First-principles data

AM05 gives MnCo₂Ge in #225 an electronic density of states near the Fermi level (within about 0.2 eV) of 0.317 states/eV per atom, a mean Fermi velocity ⟨vF⟩ of 5.119 10⁵ m/s, a spin polarization around the Fermi energy of 93.34 % and a maximum local spin moment of 2.977 μB. When it is measured, the ordered moment is 3.6 μB (L21, for Mn). r²SCAN+rVV10 predicts that MoCo₂ in #227 has an electronic density of states near the Fermi level (within about 0.2 eV) of 0.957 states/eV per atom, a spin polarization around the Fermi energy of -26.01 % and a maximum local spin moment of 1.910 μB.